Simulation summary

## RuSi(110) (CsCl type, Ru/Si-terminated): cyclo[C(CHCH2)CHCHCHCH]* → cyclo[C(CCH2)CHCHCHCH]* + H*
rev-vdW-DF2 results
remark: the barrier may be too low, as DFT didn't follow the whole path
length of the breaking C-H bond in the transition state: 1.74 Å
rigid-slab imaginary frequency at the first-order saddle point, given as a positive number: 650 cm⁻¹
q_Bader(ads) at the TS: -0.81 e
ZPE correction to E_a,fwd: -0.19 eV

## NH on Pt(111), 1.29 nm² cell
r2SCAN+rVV10//rev-vdW-DF2 results
mean formation energy per adsorbate at 0.8 per nm², against NH3(g) and H2(g): 0.06 eV
mean formation energy per adsorbate at 2.3 per nm², against NH3(g) and H2(g): 0.15 eV
mean formation energy per adsorbate at 4.7 per nm², against NH3(g) and H2(g): 0.39 eV
mean formation energy per adsorbate at 7.0 per nm², against NH3(g) and H2(g): 0.67 eV
mean formation energy per adsorbate at 14.8 per nm², against NH3(g) and H2(g): 1.92 eV

## Ti2Rh (space group I4/mmm)
PBEsol + Boltzmann transport with electron-phonon scattering results
remark: the same calculation in r2SCAN missed its lab check on Hall coefficients for a constant mean free path
low-field ordinary Hall constant at 295 K for a field applied along the a direction (positive if hole-like): -0.009 ×10⁻¹⁰ m³/C
ordinary Hall resistivity per unit field ρ_H/B at 295 K for weak B along c (negative for electron-like conduction): 4.39 ×10⁻¹⁰ m³/C
ordinary R_H at 295 K (low-field limit, directional average, negative if electron-like): 1.46 ×10⁻¹⁰ m³/C
295 K Hall mobility calculated from directional means (phonon scattering only): 15 cm2/V·s

## slab model of the monoclinic Hf0.5Zr0.5O2 (010) surface (P21/c, free-standing, 6 cation layers), Hf and Zr in alternate planes, with 2 NH3 taken up on each face per 27 Å² cell
LDA on r2SCAN+rVV10 geometries results
remark: not checked against measurements; sensitive to the arrangement of H
absolute vacuum-level difference between the two surfaces: 0.06 eV

## Ruddlesden–Popper (RP) compound Ca3Zr2O7, (001) film at 0% biaxial strain, space group Cmc21, the ideal Ruddlesden-Popper cell's axes a ≤ b
LDA results
remark: the same calculation in PBEsol on the r2SCAN+rVV10 structure missed its lab check
optical dielectric constant along the a axis: 4.42
ion-clamped dielectric constant along b: 4.42
cc component of the high-frequency dielectric tensor ε_∞: 4.30

## cleavage of the Si–Si bond in the Si cluster model Si(SiH3)2(OH)-SiH3 by HF in water, 4 further explicit waters, etchant at 1 mol/L, associative path
B3LYP-D4/C-PCM results
remark: this method missed its lab check
ΔG(lower → upper point) at T = 25 °C using the barrier-determining pair from ωB97M-V: 111.2 kJ mol⁻¹

## amorphous In-Ga-Zn oxide (In:Ga:Zn = 1:3:2), O atom (bonded to 1 In and 2 Ga at 1.83 to 2.35 Å), defect-free, quenched sample 4
r²SCAN results
remark: such values missed their lab check; a learned potential made the glass
¹⁷O quadrupolar coupling constant C_Q: 5.16 MHz
electric field gradient asymmetry parameter: 0.74

## wurtzite AlN, vacancy-C pair (V_N–C_N), in the lowest form on its migration path
PBEsol results
remark: a rival form or path lies close; not checked against measurements
lowest eigenvalue of the elastic dipole tensor in charge state +2, with the Fermi level at the VBM (positive for lattice expansion): 9.8 eV
elastic dipole P_mid (intermediate eigenvalue, positive for outward expansion of the crystal), charge +2, E_F = VBM: 10.1 eV
largest elastic dipole eigenvalue at charge +2, Fermi energy at the valence-band maximum (positive if the lattice expands): 22.2 eV

## Mo(NH)I(ad) → Mo(NH)(ad) + I(ad) on β-Mo2N(001) (Mo/N-terminated)
optB88-vdW//rev-vdW-DF2 results
remark: this method puts whole depositions too far uphill; the program warned about an electronic state
reaction energy at infinite separation of the adsorbed species: 0.30 eV

## SiO2 on Si(001) under 1.5% biaxial compression, O atom (bonded to 2 Si at 1.61 Å with an angle of 134°; 2.7 Å into the amorphous SiO2 from the interface) in a stack
PBEsol ΔSCF on HSE06 geometries results
remark: atoms' shifts narrowly missed their lab check; one small model of the interface
O 1s chemical shift from the average binding energy in the bulk-like region of the amorphous SiO2: -0.06 eV
O 1s BE shift due to initial-state effects, relative to the average BE inside the a-SiO2 layer: 0.19 eV
O 1s final-state shift vs. the mean BE inside the a-SiO2 layer: -0.25 eV

## [010]-tilt symmetric (1 0 11) grain boundary in MoSi2 (C11b structure)
r²SCAN results
d_min(Mo-Mo): 3.08 Å
minimum Mo-Si distance: 2.35 Å
d_min(Si-Si): 2.39 Å

## elementary step NH2* + O* → NH* + OH* on Cu(111)
r2SCAN+rVV10//rev-vdW-DF2 results
remark: not checked against measurements
reaction energy at infinite separation of the adsorbed species: -0.21 eV

## initially unpassivated, dimerized germanium (100) in the buckled p(2×2) structure, after adsorbing 3.1 nitrogen atoms per nm², 1.28 nm² cell
HSE06//r2SCAN+rVV10 results
remark: a rebuilt layer, which a real surface needn't reach; r2SCAN+rVV10 missed its lab check on level shifts
change in vacuum level on surface modification, aligned to the potential in the slab interior: -0.06 eV

## isolated neutral Zn–Ta atom pair, lowest electronic state found, relative to the separate atoms
scalar-relativistic LDA results
remark: not checked against measurements; lacks spin-orbit coupling, which matters here
V(r = 1 Å): 155.5 eV
V(r = 1.1 Å): 96.80 eV
V(r = 1.2 Å): 60.95 eV
V(r = 1.3 Å): 38.85 eV
V(r = 1.4 Å): 25.04 eV
V(r = 1.5 Å): 16.23 eV

## amorphous SiO2 film surface with an areal OH density of 4.1/nm², MoO2Cl2 adsorbed on a full inhibitor layer of butyltrihydroxysilane (bound by Si(nBu)(OH)3 + H* → SiC4H11O2* + H2O; 2.8 per nm²), 1.45 nm² cell
transition-state theory on HSE06-D3(BJ)//r2SCAN+rVV10 results
remark: not checked against measurements; one patch of a glass that a learned potential made; the slab has a lower form; with estimated vibrations
Arrhenius activation energy for molecular desorption (400 °C): 0.97 eV
log10 of the molecular desorption rate constant in s⁻¹ at 250 °C: 8.7
log10 of the molecular desorption rate constant in s⁻¹ at 400 °C: 10.8
log10 of the molecular desorption rate constant in s⁻¹ at 550 °C: 12.1

## amorphous In-Ga-Zn oxide (In:Ga:Zn = 3:1:2), O atom (bonded to 1 In, 1 Ga and 1 Zn; 3.96 Å from the defect) at interstitial H (charge +1; as a hydroxyl; nearest metals Ga at 2.7 Å, In at 2.8 Å, In at 2.8 Å, In at 2.8 Å and Zn at 2.9 Å)
HSE06 on r2SCAN geometries results
remark: such values missed their lab check; a learned potential made the glass; includes a lasting rearrangement of the glass
¹⁷O quadrupolar coupling constant C_Q: 2.76 MHz